Calculated properties

CaLaSn2O6 (space group R32, No. 155) was studied in DFT (PBE), where its volume equals 14.3 Å^3/atom.
ZnNi2O4 (space group Fd-3m) (-2% biaxial strain in the (111) plane) was studied in DFT (PBEsol), where its volume equals 9.5 Å^3/atom.
A sheet of MgCdCl4 (+4% uniaxial strain in its plane, at right angles to a shortest lattice vector) was studied in DFT-LDA, where its electron affinity (EA) equals 4.17 eV.
Ta2WMo2C5 (space group P3m1, No. 156) (+3% (0001) biaxial strain) was studied in vdW-DF-C09, where its near-Fermi-level density of states (DOS, window half-width ≈ 0.2 eV) equals 0.418 states/eV per atom.
Within DFT (PBE), Pb2ZrSnO6 (space group R3m, No. 160) (-0.75% axial strain in the [0001] direction) is found to have a strain energy per atom of 0.489 meV per atom and a σ (uniaxial, tension positive) of -1.156 GPa.
Within PET-OMAD-S (machine-learned potential), Sb4SeTe5 (space group C2/m, No. 12) (-0.5% axial strain in the [100] direction) is found to have a volume of 30.5 Å^3/atom.
Within DFT (PBEsol), Cd7ZnSe8 (space group P3m1, No. 156) is found to have a volume of 27.5 Å^3/atom.
Ti2ZrMoSi4 (space group Pm, No. 6) was studied in MACE-MPA-0 (machine-learned potential) (remark: without LO-TO splitting), where its top zone-centre optical mode equals 391 cm-1.
Within rev-vdW-DF2, 3R-molybdenum diselenide (+0.5% (0001) biaxial strain) is found to have a volume of 20.6 Å^3/atom.
Within vdW-DF-C09, TaWS2Se2 (space group P3m1, No. 156) ((0001) in-plane biaxial strain of +1.5%, no out-of-plane cell relaxation) (remark: doubtful: the average over energy may be far from the value at the Fermi level itself, and can even change the other way) is found to have a near-Fermi-level density of states (DOS, window half-width ≈ 0.2 eV) of 0.453 states/eV per atom.
Within WC, FeSn2 (space group I4/mcm) (spins ferromagnetic) is found to have a calculated band gap of 0.00 eV.
Within SevenNet-l3i5 (machine-learned potential), zirconium titanate (ZrTiO4) (space group Pc, No. 7) (+3.6% shear deformation between [001] and [010]) is found to have a strain energy per atom of 2.963 meV per atom and a τ of 2.333 GPa.